Computed values

According to r2SCAN+rVV10, a (101)-oriented surface of PdLaSb2 (space group P4/nmm) (terminated by Sb over PdSb) has a perpendicular relaxation of the outermost antimony atoms away from the slab's central plane of 0.15 Å.
At the r²SCAN level, a random alloy of V3Si0.25Sn0.75 (space group Pm-3n) shows a mixing energy per atom (ΔE_mix) of 23.1 meV per atom, a regular solution parameter Ω of 0.492 eV per shared site, a net spin magnetization of 0.00 μ_B/atom, a mass per unit volume of 6.94 g cm⁻³ and a volume expansion relative to Vegard's rule of -1.2 %.
According to r²SCAN, a (310)-oriented surface of Cu2SiSe2S (space group Cmc21) (terminated by Se (out of SiSe2S) over Cu, SiSeS (out of SiSe2S) and Cu) has an unoccupied surface-state position below the conduction band edge of 0.11 eV and a mean tensile surface stress (τ_11 + τ_22)/2 of 0.3 N/m.
According to r²SCAN, a neutral vacant Zn site in ZnAgAsS3 (space group Cc) (Zn-rich) has a ΔE_f of 3.49 eV.
At the r2SCAN with HSE06 band edges level, a vacant O site in Ho3LiGe2O8F2 (space group C2/c) (site 8f at 0.23 0.41 0.67, in the growth that favours it most) (remark: further charges may be stable) shows a formation energy (E_F = E_g/2) of 1.00 eV.
According to r²SCAN, a (101)-oriented surface of Pd5La3Si (space group Imma) (terminated by a half-occupied layer of Pd over La) has a mean tensile surface stress (τ_11 + τ_22)/2 of 0.9 N/m.
According to r²SCAN, a (110)-oriented surface of Ag2Zr (space group I4/mmm) (terminated by Ag2Zr over Ag2Zr) has a perpendicular relaxation of the outermost silver atoms away from the slab's central plane of 0.07 Å and a perpendicular relaxation of the outermost zirconium atoms away from the slab's central plane of -0.11 Å.
At the r²SCAN level, the (010) surface of Pt3Pb2Se2 (space group Cmcm) (ending in PtSe2 over Pb) shows a mean tensile surface stress (τ_11 + τ_22)/2 of 0.0 N/m.